DFT results

## Mg2O8Ti3 in P63mc, Ag-on-Mg substitution (Ag_Mg) (4-fold site), site fraction 1/4
DFT (LDA) results
remark: doubtful: the moment doesn't fit the electron count, so bands are partly filled on this k-mesh
net spin magnetisation per cell: 0.840 μ_B
maximum local spin moment: 0.295 μ_B

## CuCo2S4 in Fd-3m
DFT-r2SCAN results
density of states within about 0.4 eV of the Fermi energy: 0.462 states/eV per atom